compound	symmetry	system	method	remark	A_iso(²⁹Si) [MHz]	anisotropic ²⁹Si hyperfine constant b (A∥ = a + 2b) [MHz]
wurtzite aluminum nitride	-	Ca_{Al}–Si_{Al} complex, charge +1, spin 1/2, about C1 symmetry, nucleus: Si with 4 N at 1.72 to 1.79 Å, part of the defect, 5.26 Å from the atom with the most spin	DD-PBE0 on HSE06 geometries	the isotropic part lacks core polarization	-0.04	-0.11
c-silicon	-	Zn_{Si}–Cr_{i} complex, charge +1, spin 3/2, about C3v symmetry, nucleus: Si with 4 Si at 2.35 to 2.37 Å, 6.03 Å from the atom with the most spin, mean of 6 alike	r2SCAN on HSE06 geometries	may be spin-contaminated; the isotropic part lacks core polarization	2.54	0.79
sinoite (disilicon dinitride oxide)	-	C_{N}–N_{O} complex, charge +1, spin 1/2, about C1 symmetry, nucleus: Si with 3 N at 1.65 to 1.71 Å and 1 C at 1.83 Å, 1.71 Å from the atom with the most spin	PBEsol on HSE06 geometries	the isotropic part lacks core polarization	8.73	-6.65
4H-silicon carbide	P63mc, No. 186	Al_{Si}–Sc_{Si} complex, 4H polytype, charge -1, spin 1/2, on the hexagonal site of Si and the quasi-cubic site of Si, about Cs symmetry, nucleus: Si with 4 C at 1.87 to 1.89 Å, 4.5 Å from the atom with the most spin, mean of 2 alike	r2SCAN on HSE06 geometries	the isotropic part lacks core polarization	-7.80	-2.11
hafnon (hafnium silicate)	-	La_{Hf}–Y_{Hf} complex, charge 0, spin 1, about C1 symmetry, nucleus: Si with 4 O at 1.60 to 1.62 Å, 6.25 Å from the atom with the most spin	r2SCAN on HSE06 geometries	the defect's images may have set the spin's place; the isotropic part lacks core polarization	12.4	-0.01
alpha-quartz SiO2	P3221	P on Si's site next to Sn on Si's site, charge 0, spin 1/2, about C1 symmetry, nucleus: Si with 4 O at 1.59 to 1.63 Å, 3.34 Å from the atom with the most spin	PBEsol on HSE06 geometries	the isotropic part lacks core polarization	-22.2	-1.19
β-silicon nitride	P63/m, No. 176	point defect Os_{Si}, charge +2, spin 1, about Cs symmetry, nucleus: Si with 4 N at 1.71 to 1.80 Å, 3.26 Å from the atom with the most spin, mean of 2 alike	r2SCAN on HSE06 geometries	the ground state is unsure; the isotropic part lacks core polarization	-6.59	-1.17
zinc-blende SiGe	F-43m	Co on Si's site, an ordered alloy, charge 0, spin 1/2, about C3v symmetry, nucleus: Si with 4 Ge at 2.39 to 2.40 Å, 3.92 Å from the atom with the most spin, mean of 3 alike	r2SCAN on HSE06 geometries	may be spin-contaminated; the isotropic part lacks core polarization	-5.47	0.28